DFT results

formula  symmetry  system  theory  volume [Å³/atom]
tetragonal barium tantalum tin oxide Ba2TaSnO6  P4/mmm, no. 123  SL with (m, n) = (2, 2)  GGA-PBEsol  13.9
SrCaH4  P4/mmm  1 + 1 superlattice  PBE+D3(BJ)  14.5
orthorhombic Pb2Si2CGe3  Pmm2, no. 25  -  GGA-PBEsol  22.7
rhombohedral PbSnSSe  R3m, no. 160  -  r²SCAN  26.8
Li4Hf2TaV  Pmm2  1 + 1 superlattice  PET-OMAD-S (machine-learned potential)  17.8
monoclinic Ga2AlBP4  Pm, no. 6  -  RPBE  19.0
LiBiSn2O6  R3  -  r²SCAN  12.6
orthorhombic ordered Sr0.5Ca0.5  Pmmn, no. 59  SL with (m, n) = (2, 2)  PET-OMat-S (machine-learned potential)  48.2
orthorhombic Hf-Fe-Ni compound HfFeNi  Imma, no. 74  SL with (m, n) = (1, 1)  GGA-PBE  13.9
AlGaSb2  C222  -  r²SCAN  23.5
monoclinic ordered Mg0.5Zn0.5S0.5Se0.5  Pm, no. 6  SL with (m, n) = (2, 2)  GGA-PBE  23.3
monoclinic ordered Cs0.25K0.75HgSb  P2/m, no. 10  -  GGA-PBE  38.0
YPtZn  I4mm  -  PW91  19.6
orthorhombic aluminum indium gallium antimonide AlInGaSb3  Pmn21, no. 31  SL with (m, n) = (2, 2)  MACE-MPA-0 (machine-learned potential)  31.8
orthorhombic platinum palladium germanide PtPdGe2  Pmc21, no. 26  -  LDA  15.8
trigonal MoVTeSSe2  P3m1, no. 156  SL with (m, n) = (1, 1)  rev-vdW-DF2  20.7